First-principles data

HSE06 predicts that V2O5·3H2O in C2, #5 has a theoretical direct band gap of 3.33 eV.
HSE06+D3 predicts that LuAlTeS2 in R-3m, #166 has a theoretical direct band gap of 2.66 eV and a mass per unit volume of 5.13 g/cm^3.